DFT results

| crystal | space group | method | density of electronic states g(E) within roughly 0.4 eV on either side of the Fermi level [states/eV per atom] |
|---|---|---|---|
| niobium(IV) sulfide | C2/m | optB88-vdW | 0.541 |